Formula & Space group & Case & Theory & Remark & Result \\
\hline
Nb2WCrC2 & P4mm & (110) surface, 4.4 Å film & r2SCAN meta-GGA & - & WF 4.25 eV \\
ordered Mg0.5Cd0.5Se0.25Te0.75 & C2 & As_Te defect (site 2 of 3), substitution level 1/12 & AM05 & doubtful: the moment doesn't fit the electron count, so bands are partly filled on this k-mesh & total magnetization of the cell 0.847 μB; largest local magnetic moment (spin contribution) 0.194 μB \\
delta-AuSn & - & Pd_Au defect, substitution level 1/16 & HSE03 & - & DOS within ~0.4 eV of EF 0.304 states/eV per atom \\
CuGa2Te4 & P-42m & neutral Te vacancy, 28-atom cell & DFT-LDA & - & DOS within ~0.4 eV of EF 0.379 states/eV per atom \\